Calculated properties

| Compound | Case | Theory | Remark | Result |
|---|---|---|---|---|
| amorphous ternary oxide containing gallium and zinc in a mole ratio of 2 to 1 | H atom (of a hydroxyl; nearest O at 0.979 and 2.19 Å; its O has Ga at 1.86 Å (which has 4 O), Ga at 2.00 Å (5 O)) at interstitial H (charge -1; as a hydroxyl; nearest metals Ga at 2.4 Å, Ga at 2.6 Å, Ga at 2.9 Å, Zn at 3.0 Å and Ga at 3.1 Å) | LAK on r2SCAN geometries | such values missed their lab check, which had only other elements; a learned potential made the glass; metals trap two of the electrons | ²H C_Q 0.253 MHz; EFG asymmetry parameter η 0.09 |
| interstitial O near the a-Al2O3/a-In3GaZn2O8 interface | d = 1.5 Å from interface 2 into a-Al2O3, bonding: 2 O (q = +2), 2 Al + 1 Ga (q = -2) | HISS | one site in one model; shallow levels aren't counted; the defect moves or rebonds away from this site; its depth differs with its charge | equilibrium charge state for E_F = E_VBM of a-In3GaZn2O8 2 e; equilibrium defect charge in the n-type limit, E_F = E_C of amorphous In3GaZn2O8 -2 e |
| V_O + H near the interface of a-Al2O3 on a-SiO2 | 2.1 Å into the a-Al2O3 from interface 1 | HSE06 | one site in one model; an unsure charge correction; a lower structure may be missing; not checked against measurements | passivation energy with respect to molecular H2 for E_F at midgap of amorphous Al2O3 (exothermic < 0) 0.16 eV |
| a-GeSe2 | reaction Ge-Se + HCl → Ge-Cl + H-Se of one molecule with one Ge-Se bond, reaction product at one 2.44 Å bond chosen for a low-energy saddle point, where the attacked Ge had 2 Se neighbours and the leaving Se had 2 Ge, its other bond lying at 94° to this one | r2SCAN+rVV10 | a learned potential made the glass; the attacked bond doesn't fully break | internuclear distance r between the attacked germanium and the leaving selenium 2.92 Å; Ge(attacked)–Cl(molecule) distance 2.26 Å; distance between the Cl of the molecule and the transferred H 2.88 Å; d(Se_leaving–H_transferred) 1.48 Å |